BaRaCaSeO6 (F-43m) (on the lattice of BaRaCaTeO6) was studied in DFT (PBEsol), where its calculated energy band gap equals 1.73 eV.
triclinic BiO5PbV (P-1, no. 2) (at 2.5 GPa) was studied in r²SCANh, where its calculated energy band gap equals 3.59 eV.
Within HSE06 hybrid DFT, hexagonal AlB4Mo (P6/mmm, no. 191) is found to have a calculated energy band gap of 0.00 eV.
tetragonal C2CuNa (P4/mmm, no. 123) (uniaxially strained by +0.5% along [100]) was studied in HSE06 hybrid DFT, where its calculated energy band gap equals 2.04 eV.